| formula | symmetry | system | method | remark | result |
|---|---|---|---|---|---|
| trigonal Ba3SrTa2O9 | P-3m1, No. 164 | H_O defect (6-fold site), 1 of 27 replaced | DFT-HSE06 | - | calculated widest gap near the Fermi level 4.821 eV; calculated gap between filled and empty levels 0.000 eV |
| cubic Ba2WInO6 | Fm-3m, No. 225 | neutral W_i defect, supercell size: 30 atoms | DFT-r2SCAN | - | density of states within about 0.4 eV of the Fermi level 0.360 states/eV per atom |
| orthorhombic BaPtZn3 | Cmc2_1, No. 36 | - | MS-PBEl | doubtful: it includes the strain energy of another functional's geometry | formation energy -0.38 eV/atom |
| monoclinic LiVSi2O6 | C2/c, No. 15 | (001) surface plane, d_slab = 4.9 Å | DFT-r2SCAN | - | mean distance to the nearest neighbour 1.656 Å; distance between the film's outermost nuclei 4.579 Å; shortest distance between two atoms 1.562 Å |
| cubic MgNi2Al | Fm-3m, No. 225 | - | r2SCAN-L | - | density of states within about 0.4 eV of the Fermi level 0.560 states/eV per atom |
| Au3SbBi2 | Cmcm | (100) surface, 20.4 Å film | BEEF-vdW | - | density of states within about 0.2 eV of the Fermi level 0.465 states/eV per atom |
| tetragonal CaTaGe | P4/nmm, No. 129 | (101) surface plane, d_slab = 10.8 Å | DFT (LDA) | - | work function 2.80 eV |
| rhombohedral Ga2AlB5N8 | R3m, No. 160 | C_N defect (site 6 of 8), doped with 3.12% carbon | DFT-r2SCAN | doubtful: the moment doesn't fit the electron count, so bands are partly filled on this k-mesh | calculated widest gap near the Fermi level 1.510 eV; calculated gap between filled and empty levels 0.000 eV |